DFT results

crystal	space group	case	functional	remark	result	measured
cubic NaMoC₃	Pm3̄m, cubic	using the NaMoO₃ cell parameters	DFT (PBEsol)	doubtful	density of states within about 0.2 eV of the Fermi level 0.577 states/eV per atom	-
cubic Pb₃HgVP₄	P4̄3m, cubic	at p = 4 GPa	DFT (PBEsol)	doubtful	density of states within about 0.2 eV of the Fermi level 0.479 states/eV per atom	-
orthorhombic HfW₂Si₆	C222, orthorhombic	-	DFT (r2SCAN)	doubtful: the average over energy may be far from the value at the Fermi level itself, and can even change the other way	density of states within about 0.2 eV of the Fermi level 0.219 states/eV per atom	-
orthorhombic CuZr	Cmcm, orthorhombic	-	DFT (PBEsol)	-	density of states within about 0.2 eV of the Fermi level 0.927 states/eV per atom; mean Fermi velocity 2.429 10⁵ m/s; energy relative to the Cm structure 5.09 meV/atom	-
Zr2Ir	I4/mcm	-	DFT-LDA	-	density of states within about 0.2 eV of the Fermi level 1.106 states/eV per atom	-
orthorhombic RuNbO₄	Cmmm, orthorhombic	-	DFT (PBEsol)	-	density of states within about 0.2 eV of the Fermi level 0.600 states/eV per atom; spin polarisation near the Fermi level -42.36 %; largest spin moment on one atom 0.575 μB	-
hcp Ir	P63/mmc	-	DFT (PBEsol)	-	density of states within about 0.2 eV of the Fermi level 1.214 states/eV per atom; mean Fermi velocity 5.162 10⁵ m/s	-
orthorhombic RuPd₂Ni₃Si₃	Amm2, orthorhombic	-	DFT (r2SCAN)	-	density of states within about 0.2 eV of the Fermi level 0.427 states/eV per atom	-
monoclinic Fe₃PdNi₂	C2/m, monoclinic	-	WC	-	density of states within about 0.2 eV of the Fermi level 0.808 states/eV per atom; spin polarisation near the Fermi level -60.90 %; largest spin moment on one atom 2.797 μB	-
tetragonal ordered Mg₀.₅Zn₀.₅Se	P4/mmm, tetragonal	shear strain of +6.75% between the [110] and [001] directions	DFT (PBEsol)	doubtful	density of states within about 0.2 eV of the Fermi level 0.108 states/eV per atom	-
monoclinic MoFeAl₆	C2/m, monoclinic	-	DFT (r2SCAN)	-	density of states within about 0.2 eV of the Fermi level 0.380 states/eV per atom	-
monoclinic ordered Ta₀.₂Nb₀.₈N	Cm, monoclinic	(001) biaxial strain, ε = -1.5%	DFT (PBEsol)	-	density of states within about 0.2 eV of the Fermi level 0.109 states/eV per atom; energy relative to the unstrained cell 11.36 meV/atom; mean in-plane stress, positive in tension -11.45 GPa	-
orthorhombic ordered TaAs₀.₅P₀.₅	Imm2, orthorhombic	(001) biaxial strain, ε = -2%	DFT (PBE)	-	density of states within about 0.2 eV of the Fermi level 0.135 states/eV per atom; energy relative to the unstrained cell 15.19 meV/atom; mean in-plane stress, positive in tension -7.285 GPa	-
PdIrSi	P-62m	-	DFT (PBEsol)	-	density of states within about 0.2 eV of the Fermi level 0.641 states/eV per atom	-
trigonal Ge₂InSbTe₅	P3m1, trigonal	-1.6% strain applied along the [11̄00] axis	DFT (r2SCAN)	-	density of states within about 0.2 eV of the Fermi level 0.272 states/eV per atom	-
cubic FePt	Pm3̄m, cubic	-	AM05	not the ground state	density of states within about 0.2 eV of the Fermi level 1.493 states/eV per atom; mean Fermi velocity 3.010 10⁵ m/s; spin polarisation near the Fermi level -82.13 %; largest spin moment on one atom 2.987 μB	FePt (CuAuI type, P4/mmm): ordered moment = 2.8 μB (for Fe, 300 K, ordered, moment parallel to c, neutron diffraction)